Computed values

[HSE06] an O vacancy near the interface of nitrided SiO2 on 4H-SiC(11-20), 3.4 Å into the amorphous SiO2 from interface 1, at a site bonded to 2 Si (remark: one site in one model; a metastable level; this method missed its lab check; includes rebonding): E_vert(+2 → +1) − E_V in 4H-SiC = 2.87 eV, energy gained by relaxing the defect in charge state +1 from the geometry of charge state +2 = 2.68 eV, mass-weighted structural difference between the equilibrium geometries in charge states +2 and +1 = 13.3 amu^½ Å